## cubic potassium magnesium chloride
r²SCAN results
⟨V_Bader⟩(K): 22.4 Å^3
⟨V_Bader⟩(Mg): 5.4 Å^3
⟨V_Bader⟩(Cl): 31.6 Å^3

## SrRuAgP (P4/nmm)
r²SCAN results
interband part of Im ε(ω) at a photon energy of 0.5 eV: 27
interband part of Im ε(ω) at a photon energy of 0.75 eV: 27
interband part of Im ε(ω) at a photon energy of 1 eV: 19
interband part of Im ε(ω) at a photon energy of 1.25 eV: 16
interband part of Im ε(ω) at a photon energy of 1.5 eV: 12
interband part of Im ε(ω) at a photon energy of 2 eV: 12